Simulation summary

- BInN$_{2}$ (P$\bar{4}$m2), (110) biaxial strain, ε = +0.75%: PBEsol volume 10.0 Å³/atom
- Zn2Cd3SeS4 (Cm): optPBE-vdW volume 24.5 Å³/atom
- Rb6OTe2 (Fm-3m), on the lattice of Cs6OTe2: N12 birefringence (extraordinary less ordinary index) 0.000
- orthorhombic Cu2GeSe3 (Imm2), -1% biaxial strain in the (001) plane: r2SCAN (remark: without LO-TO splitting) highest zone-center phonon frequency 274 cm-1
- Cu2InAlO4 (P2/m): PBEsol bulk modulus 155 GPa
- intermetallic PtPdIn (C2/m), [010]–[001] shear strain: +1.8%: PBEsol density of states within about 0.2 eV of the Fermi level 0.331 states/eV per atom, energy relative to the unstrained cell 1.102 meV/atom, shear stress 1.218 GPa
- As$_{2}$In$_{4}$NSb (I$\bar{4}$): HSE06 formation energy -0.10 eV/atom
- silver indium sulfide (AgInS$_{2}$) (P3m1): r2SCAN shear modulus (Hill average) 17.40 GPa, Young's modulus (Hill average) 48.28 GPa, elastic constant C11 100.2 GPa, elastic constant C12 52.84 GPa, elastic constant C13 50.98 GPa